PBEsol ΔSCF on r²SCAN+rVV10 geometries run on Mo(110) (clean surface), surface Mo atom (bonded to 10 Mo, and to Cl of the adsorbate; 0.1 Å above the adsorbate-free surface's top heavy atom; one of 3 alike) beside reacted ClF3 (split into Cl (on Mo) and 3 × F (on Mo)), coverage 0.89 × 10¹⁴ cm⁻² (remark: its lab check passed, but had no case like this; other products may be lower) finished: core-level Mo 3d5/2 binding energy (from the Fermi level, calibrated to one measured line) = 227.74 eV, core-level Mo 3d5/2 binding-energy shift (relative to the substrate's own line) = -0.15 eV
PBEsol ΔSCF on r²SCAN+rVV10 geometries run on hydroxylated monoclinic HfO2(-111), with 2.3 terminal OH and 2.3 bridging OH per nm², Mo atom (in Cl4Mo; bonded to 4 Cl, and to 2 O of the surface) of the adsorbed product of the step O-H* + MoCl5 → O-MoCl4* + HCl, coverage 0.76 per nm² (remark: its lab check passed, but had no case like this; its calibration, in a metal, may not carry over; the product may have lower forms; about the mean of a spin-split line; functionals disagree widely; less sure for a transition metal in a compound) finished: core-level Mo 3d5/2 binding energy (from the vacuum level of the adsorbate-free surface, calibrated to one measured line) = 236.22 eV